{"formula": "α-Al2O3", "sg": "R-3c, rhombohedral", "case": "Ca_Al-Cl_O pair, charge +1, spin 1/2, about C1 symmetry, nucleus: Al with 6 O at 1.78 to 2.22 Å, 2.22 Å from the atom with the most spin", "xc": "DD-PBE0 on HSE06 geometries", "quadrupole coupling eQVzz/h of ²⁷Al [MHz]": -7.67, "net spin on the atom (in its Voronoi cell) [electrons]": -0.008}
{"formula": "h-BN", "sg": "P63/mmc", "case": "Be on B's site next to C on N's site, at the measured lattice, charge +1, spin 1/2, about Cs symmetry, nucleus: B with 3 N at 1.44 to 1.46 Å, 1.46 Å from the atom with the most spin, mean of 2 alike, the lower in isotropic coupling's size of 2 such", "xc": "DD-PBE0 on HSE06 geometries", "isotropic ¹¹B hyperfine coupling a [MHz]": -11.2, "axial ¹¹B hyperfine coupling b (A∥ = a + 2b) [MHz]": 2.92, "quadrupole coupling eQVzz/h of ¹¹B [MHz]": 3.77, "net spin on the atom (in its Voronoi cell) [electrons]": 0.004}
{"formula": "amorphous oxide of In and Zn in the atomic ratio 1:1", "case": "O atom (bonded to 3 In and 1 Zn at 1.99 to 2.24 Å), quenched sample no. 5, free of defects", "xc": "r2SCAN with semicore states", "remark": "such values missed their lab check; a learned potential made the glass", "quadrupole coupling C_Q of ¹⁷O [MHz]": 3.88}
{"formula": "beta-Si3N4", "sg": "P6_3/m, hexagonal", "case": "Al_Si-C_Si pair, μ_tot(q = 0) = 1 μB, μ_tot(q = -1) = 0 μB, q = -1 in a metastable atomic configuration", "xc": "hybrid DFT (HSE06)", "remark": "such energies were too low in their lab check", "vertical emission energy if radiative (electron capture at charge 0) [eV]": 3.13, "vertical photoionization energy (electron release from charge -1) [eV]": 4.96, "vertical emission energy if radiative (hole capture at charge -1) [eV]": 0.81, "vertical photoionization energy (hole release from charge 0) [eV]": 2.64}
{"formula": "wet chemical oxidation of the Cd-S bond in CdS (cluster model Cd(OH)(H2O)2-SH) by aqueous Br2", "case": "3 additional explicit water molecules, 1 M etchant, stepwise oxidation", "xc": "PBE0-D3(BJ)/SMD//B3LYP-D4", "remark": "this method missed its lab check; no saddle was found, so a constrained structure stands in for it; includes the metal's uptake of water; the metal may hold too few waters", "Gibbs energy of the first transition state relative to the separated reactants (S-Br forms, 25 °C) [kJ/mol]": 5.4}
{"formula": "polar Pca2₁ phase of HfO2 with 3.12 cat.% Mg and 3.12 cat.% W", "case": "at zero stress, single quasirandom Hf30MgWO64 supercell without domain walls, tensor axes: 1 long axis, 3 along P (P = 0 in fluorite)", "xc": "r2SCAN+rVV10", "remark": "not checked against measurements", "piezoelectric constant e33 [C/m²]": -1.43, "piezoelectric constant e31 [C/m²]": -1.90, "piezoelectric constant e32 [C/m²]": -1.50, "piezoelectric constant e15 [C/m²]": -0.29, "piezoelectric constant e24 [C/m²]": 0.63}
{"formula": "O in-diffusion at Si-terminated tetragonal MoSi2(112)", "case": "θ_O = 9.7 nm⁻² (8 atoms/cell), least-bound adatom, IS: lowest on-surface minimum, FS: lowest subsurface minimum at depth ≤ 2.15 Å, rest of the adlayer still adsorbed", "xc": "BEEF-vdW + harmonic transition-state theory on rescaled rev-vdW-DF2 geometries and vibrations", "remark": "not checked against measurements; the layer reconstructs the surface, and other reconstructions may be lower; metastable, as a structure with another adatom moved lies lower", "log10 of the rate constant in s⁻¹ (200 °C)": -1.8, "log10 of the rate constant in s⁻¹ (300 °C)": 0.8, "log10 of the rate constant in s⁻¹ (400 °C)": 2.6}
{"formula": "O-site C with added H close to the a-Al2O3/a-In3GaZn2O8 interface", "case": "depth in a-Al2O3 = 0.3 Å, relative to interface 1", "xc": "DFT (r2SCAN)", "remark": "one site in one model; includes a wider rearrangement of the stack; an unsure charge correction; the passivant doesn't stay bonded at the defect; not checked against measurements", "passivation reaction energy (negative if exothermic) exchanging atoms with H2 molecules (Fermi level at mid-gap of amorphous In3GaZn2O8) [eV]": -1.45}
{"formula": "monoclinic HfO2(010) between TiN(001) electrodes", "case": "N atom (bonded to 5 Ti at 2.06 to 2.15 Å; 2.5 Å from the defect's centre; 2.1 Å into the electrode from the electrode's outer plane) at Al on Ti's site (0.4 Å outside the electrode's outer plane) in a stack", "xc": "PBEsol ΔSCF on r2SCAN geometries", "remark": "atoms' shifts narrowly missed their lab check; one small model of the interface; the stack has a lower, rebuilt form", "core-level N 1s binding energy (from the Fermi level, calibrated to one measured line) [eV]": 396.99, "core-level N 1s binding-energy shift (relative to the mean line inside the electrode without the defect) [eV]": -0.27, "initial-state part of the N 1s shift (relative to the mean line inside the electrode without the defect) [eV]": -0.27, "final-state (screening) part of the N 1s shift (relative to the mean line inside the electrode without the defect) [eV]": 0.00}
{"formula": "GaN(10-10) slab with each top Ga terminated by a single NH2 and each top N by a single H", "case": "C atom (in C6H6N; bonded to H and 2 C; one of 5 alike) of the adsorbed product of the step NH2* + aniline → NHPh* + NH3, at a coverage of 1.01/nm²", "xc": "r2SCAN ΔSCF on r2SCAN+rVV10 geometries", "remark": "not checked against measurements; the product may have lower forms", "core-level C 1s binding-energy shift (relative to C bonded to H and 2 C in gaseous aniline, C-C 1.39 to 1.40 Å) [eV]": -1.67, "initial-state part of the C 1s shift (relative to C bonded to H and 2 C in gaseous aniline, C-C 1.39 to 1.40 Å) [eV]": -0.42, "final-state (screening) part of the C 1s shift (relative to C bonded to H and 2 C in gaseous aniline, C-C 1.39 to 1.40 Å) [eV]": -1.25}
{"formula": "CH3N(CH)CH2* dissociation into CH3NCH2* and CH* on Pt(111)", "xc": "optB88-vdW//rev-vdW-DF2", "remark": "not checked against measurements", "reaction energy (each species adsorbed separately) [eV]": -0.06}
{"formula": "clean Ni(111) single-crystal surface", "case": "ordered monolayer of the carboxylic acid C3H6O2 (R-COOH → RCOO* + ½ H2, R = ethyl)", "xc": "r2SCAN+rVV10 on rev-vdW-DF2 geometries", "remark": "not checked against measurements; a small difference, which magnifies errors", "reaction energy per added molecule (on going from 3.85 to 4.81 per nm², negative if favourable) [eV]": -1.4, "reaction energy per added molecule (on going from 4.81 to 5.50 per nm², negative if favourable) [eV]": -1.0}
{"formula": "H-Ge(111) surface with each top Ge atom singly terminated", "case": "etch step (*Ge)Ge(OH)3 + HF(g) → *GeH + GeF(OH)3(g) (HF breaking the last Ge-Ge back bond; once the site has reacted with 2 H2O), computational cell spanning 1.25 nm² in the surface plane", "xc": "HSE06-D3(BJ)//r2SCAN+rVV10", "remark": "r2SCAN+rVV10 missed its lab check on barriers; may include the relief of strain in an etched pit", "reverse barrier (from the adsorbed products) [eV]": 2.25}
{"formula": "cubic WN", "sg": "Pm-3m, cubic", "case": "Ga_N defect, Δμi ≤ 0 and vacancy E_f ≥ 0 as the only bounds on the rich limits, no limits from other compounds", "xc": "PBEsol on r2SCAN geometries", "remark": "not checked against measurements", "solution energy (W-rich, Ga from bulk Ga) [eV]": 2.50, "solution energy (N-rich, Ga from bulk Ga) [eV]": 3.59}
{"formula": "bare Cu(111)", "case": "Si atom (bonded to 3 O and C) of intact adsorbed SiPh(OMe)3, coverage 0.67 per nm²", "xc": "RPBE ΔSCF on r2SCAN+rVV10 geometries", "remark": "not checked against measurements", "core-level Si 2p3/2 binding-energy shift (relative to Si bonded to 3 O and C in gaseous SiPh(OMe)3, after adding the adsorbate-free surface's work function) [eV]": -0.04}
{"formula": "amorphous indium gallium zinc oxide with an atomic ratio of In:Ga:Zn = 3:2:1", "case": "O atom (neighbours Ga at 1.88 Å (which has 4 O), Zn at 1.95 Å (4 O), In at 2.24 Å (5 O); 3.81 Å from the defect) at an O vacancy holding one H (charge -1; as H on metal; the missing O was bonded to 4 In; nearest metals In at 1.9 Å, In at 2.1 Å, In at 2.4 Å, In at 2.9 Å and Ga at 3.5 Å)", "xc": "r2SCAN ΔSCF", "remark": "not checked against measurements; a learned potential made the glass; it may ionize in a larger cell; metals trap two of the electrons, and in HSE06 such forms are almost never as stable as charge +1; without the cell's charged background, about 0.2 eV higher per unit of positive charge", "core-level O 1s binding-energy shift (relative to its element's mean in the defect-free film) [eV]": -0.63}
{"formula": "the reaction TaF5* → TaF4* + F* on Al-terminated Al3Ta(110) precovered with 7.2 CH3 per nm²", "case": "1.4 nm² cell", "xc": "rev-vdW-DF2", "remark": "this method missed its lab check on clean surfaces' barriers; an adsorbed state may be short-lived; the layer has a lower arrangement that the search missed; the saddle has no imaginary mode on a rigid slab; the layer rearranges into a lower form than its reference", "activation barrier from the adsorbed reactant [eV]": 0.32}
{"formula": "HfZrO4", "sg": "Pc", "case": "Al on Hf's site next to Y on Hf's site, polar orthorhombic phase, Hf and Zr in alternate (001) planes, charge -1, spin 1/2, about C1 symmetry, nucleus: Y with 7 O at 2.14 to 2.56 Å, part of the defect, 2.56 Å from the atom with the most spin", "xc": "PBEsol on HSE06 geometries", "remark": "this charge is never the stable one", "net spin on the atom (in its Voronoi cell) [electrons]": 0.001}
{"formula": "cubic diamond (C)", "case": "O_C-O_C pair, spin-1/2 center with charge +1, near-Cs symmetry", "xc": "PBEsol on HSE06 geometries", "net spin on all the C atoms [electrons]": 0.89, "net spin on all the O atoms [electrons]": 0.11}
{"formula": "lone N2 molecule on free-standing monolayer 1H-MoS2 with one Mo and its full shell of six S neighbours removed", "case": "chemisorbed", "xc": "HSE06-D3(BJ) on r2SCAN+rVV10 geometries", "remark": "one such state, which may not be the lowest", "size of the largest atomic moment that opposes the main one (in its PAW sphere) [μB]": 0.89, "size of the largest atomic moment (in its PAW sphere) [μB]": 1.05, "theoretical gap between the filled and empty levels at Γ (in a periodic sheet of 74 atoms) [eV]": 0.89}
{"formula": "hexagonal Al3Ir", "sg": "P6_3/mmc, hexagonal", "case": "isolated 0.83 nm thick (10-10) slab, 7-atomic-layer slab, Al termination on both surfaces, 300 K, current ∥ [1-210]", "xc": "PBEsol + non-self-consistent spin-orbit coupling on rescaled r2SCAN geometries", "remark": "not checked against measurements", "ballistic conductance per width (Fermi level shifted by -0.2 eV) [G₀/nm]": 4.53, "ballistic conductance per width (Fermi level shifted by -0.1 eV) [G₀/nm]": 4.18, "ballistic conductance per width (Fermi level shifted by +0.1 eV) [G₀/nm]": 3.14, "ballistic conductance per width (Fermi level shifted by +0.2 eV) [G₀/nm]": 3.83}
{"formula": "zinc blende GaN with Sr on 8.33% of the cation sites and Si on 8.33% of the cation sites", "case": "stress-free, one quasi-random Ga40Sr4Si4N48 cell", "xc": "HSE06 on r2SCAN+rVV10 geometries", "remark": "this method missed its lab check", "theoretical band gap (counting any defect levels) [eV]": 2.41}
{"formula": "Co(tmeda)Cl2 adsorbed on Si-terminated CoSi2(111) precovered with 6.1 I per nm²", "case": "1.49 nm² cell, tmeda: tetramethylethylenediamine", "xc": "r2SCAN+rVV10//rev-vdW-DF2", "remark": "the same calculation in rev-vdW-DF2 missed its lab check on clean surfaces; an adsorbed state may be short-lived; the clean surface was searched harder than the layer; it binds differently on the clean surface", "change in adsorption energy from the clean surface (positive if weaker) [eV]": 2.22}
{"formula": "H segregated at the fcc Al Σ5 (210)[001] symmetric tilt GB", "case": "interstitially segregated, 1.12 solute atoms per square nanometre", "xc": "DFT (r2SCAN)", "shortest H-Al distance [Å]": 1.77, "expansion normal to the boundary, relative to the clean one [Å]": 0.04}